Computed values

DFT-LDA run on NbCuNi [Pma2], 2 + 2 superlattice finished: calculated E_gap = 0.00 eV
HSE06 hybrid DFT run on lautite (CuAsS) [Pnma, #62] (remark: doubtful) finished: calculated E_gap = 0.62 eV